According to DFT (PBE), the (11-20) surface of Ga5P2As2Sb [R3m, No. 160] (8.1 Å thick film) has a mean distance to the nearest neighbour of 2.429 Å, a distance between the film's outermost nuclei of 7.367 Å and a shortest distance between two atoms of 2.350 Å.
At the r²SCAN+rVV10 level, Ti substituting for W (site 2 of 2) in NbW2Mo2C5 [P3m1] (1 in 8) shows a density of states within about 0.4 eV of the Fermi level of 0.365 states/eV per atom.
At the SCAN level, Hf2PbSi3N8 [C2, No. 5] (remark: doubtful: it includes the strain energy of another functional's geometry) shows an energy of mixing from Pb3Si3N8 and Hf3Si3N8 in the C2 structure of 32.33 meV/atom.
According to DFT (PBE), Si6Ge5Sn [P3m1, No. 156] has a density of states within about 0.4 eV of the Fermi level of 0.076 states/eV per atom.
According to DFT (PBE), the (11-20) surface of LiNbO3-type LiTaO3 (5.2 Å thick film) has an ionization energy of 6.31 eV.
According to DFT (PBE), VTiO4 [Cmmm] has a density of states within about 0.4 eV of the Fermi level of 0.433 states/eV per atom, a spin polarisation near the Fermi level of 92.90 % and a largest spin moment on one atom of 0.953 μB.
According to DFT (PBEsol), a slab cut parallel to the (10-10) plane of NbN (ca. 10 Å thick, outermost niobium exchanged for indium) has a mean distance to the nearest neighbour of 2.170 Å, a height between the outermost atoms of 10.55 Å and a distance from a replaced site to the nearest atom of the rest of the film of 2.589 Å.
At the DFT (PBE) level, the (001) surface of PdNiGe [P4/nmm] (6.2 Å film) (remark: doubtful) shows a density of states within about 0.2 eV of the Fermi level of 0.135 states/eV per atom.